cubic BAs in F-43m, interstitial Li, charge +1 / r2SCAN / Li-B bond length (4 nearest B atoms): 2.12 Å / k$_{stretch}$(Li–B) for the 4 nearest B atoms: 3.1 eV/Å² / Li-As bond length (6 nearest As atoms): 2.45 Å / k$_{stretch}$(Li–As) for the 6 nearest As atoms: 2.7 eV/Å²